{"compound": "Li2CdTiO4 (101)", "space_group": "I-42m, tetragonal", "method": "DFT-r2SCAN", "surface formation energy [J/m2]": 1.0}
{"compound": "chalcopyrite ZnSiAs2", "method": "MPB, on r²SCAN+rVV10 with the gap of HSE06", "minimum pitch between two waveguides at 1550 nm [nm]": 1080}